With r2SCAN, we obtain for K3Zn2O2H2F5 in C2 a mean atomic volume of 12.2 Å3/atom.

Calculations on Al9Co2Ba in P6/mmm with r2SCAN yield a net spin moment of 0.00 μB per atom.

Calculations on Cs3Sc8Zr4O8N8 in R-3m with r2SCAN+rVV10 yield a shear modulus of elasticity of 45 GPa and a Young's modulus (Y) of 120 GPa.

Calculations on TeSe in P1 with r2SCAN+rVV10 yield a B_0 of 23 GPa.

With r2SCAN, we obtain for Pt3NiWV in Pmmn a B_0 of 262 GPa.

Calculations on CsAgHfTe2S in P21/m with r2SCAN+rVV10 yield a mean atomic volume of 30.1 Å3/atom.

With r2SCAN, we obtain for the (101) surface of InAs3O9 in Pna21 (remark: may be polar) a surface energy of 0.73 J/m².

With r2SCAN, we obtain for the (-122) surface of Y2MgNSe2F in P-1 an E_ad (intact H2, r2SCAN) of -0.18 eV.

Calculations on the (015) surface of Ni2CrTh4N7 in Immm with r2SCAN+rVV10 yield a surface energy of 2.03 J/m².

Calculations on Nb8Mn3O16 in P-1 with r2SCAN yield an enthalpy of formation of -2.46 eV/atom.

With r2SCAN, we obtain for a (100) slab of La2BaO4 in Fd-3m a semi-local DFT ionization potential (IP) of 4.09 eV and an electron affinity E_ea calculated with a semilocal XC functional of 0.14 eV.

With r2SCAN+rVV10, we obtain for BiZrK in I4/mmm a net spin moment of 0.00 μB per atom.

Calculations on FePt2Cd in P4/mmm with r2SCAN yield a mean atomic volume of 15.5 Å3/atom.

With HSE06, we obtain for Pb2Cs2O3 in P-1 a net spin moment of 0.00 μB per atom.

Calculations on HfZn in Cmcm with PBEsol yield a density of 11.43 g/cm3, an E_compound − E_competing phases of 25 meV atom⁻¹ and a total DOS at the Fermi energy of 0.87 per eV per atom.

Calculations on Ga6AuBr6Cl5 in P1 with r2SCAN+rVV10 yield a net spin moment of 0.00 μB per atom.

With r2SCAN, we obtain for iron tellurate in P42/mnm an enthalpy of formation of -1.43 eV/atom.

Calculations on Pd7Zn6SrF42 in R-3 with r2SCAN0 yield a density of 4.84 g/cm3.

Calculations on CsAsS2 in C2/m with r2SCAN+rVV10 yield a density of 3.50 g/cm3, an E_compound − E_competing phases of 34 meV atom⁻¹ and a cohesive energy of 3.29 eV/atom.

With r2SCAN, we obtain for Sn2GaHf4N2 in P-6m2 a net spin moment of 0.00 μB per atom.

Calculations on Ti2GeSe in Pmma with r2SCAN+rVV10 yield a B_0 of 111 GPa.

With r2SCAN, we obtain for a neutral missing O atom in zinc aluminate spinel in Fd-3m (O-rich) an E_f of 6.29 eV.

With r2SCAN, we obtain for TiGaTe2 in P63/mmc (remark: the magnetic order is undecided) a net spin moment of 0.26 μB per atom.

Calculations on TiVO4 in C2/m with r2SCAN+U (remark: the magnetic order is undecided) yield a largest atomic magnetic moment of 0.72 μB, a volume magnetization μ_0M of 0.17 T and an energy advantage of parallel spin alignment over the best alternative arrangement of 0.0 meV per magnetic atom.

With r2SCAN, we obtain for Rh6YAs4 in P-6m2 a density of 9.77 g/cm3, an E_compound − E_competing phases of 6 meV atom⁻¹, a cohesive energy of 5.14 eV/atom and a total DOS at the Fermi energy of 0.49 per eV per atom.

Calculations on TaAuK2O4 in P4/mmm with r2SCAN yield a B_0 of 127 GPa.

Calculations on a (10-1) slab of NbTa11GaBi3O36 in P1 with r2SCAN yield a surface energy of 0.73 J/m².

With r2SCAN+rVV10, we obtain for ZnMgAs2 in Pca21 an enthalpy of formation of -0.37 eV/atom.

With r2SCAN, we obtain for Ti3La2O9 in C2/m (remark: no self-trapped carrier was found) an electron self-trapping energy of 0.00 eV and an E_ST (electron localised on a metal or metalloid) of 0.00 eV.

Calculations on a (100) slab of AlTb3Br3 in Pm-3m with r2SCAN (remark: on the Tb2AlBr side of (100), nearest to Al and Tb) yield a r2SCAN H2(g) dissociative chemisorption barrier of 0.18 eV, a DFT-r2SCAN reaction barrier for H2 dissociation from the adsorbed molecular precursor of 0.49 eV and an E_TS for H2 dissociation in r2SCAN of 0.18 eV.

With r2SCAN+rVV10, we obtain for PbZn3PdHf9 in P63/mmc a shear modulus of elasticity of 38 GPa and a Young's modulus (Y) of 104 GPa.

With r2SCAN, we obtain for Hf3S4 in P63/m an enthalpy of formation of -1.68 eV/atom.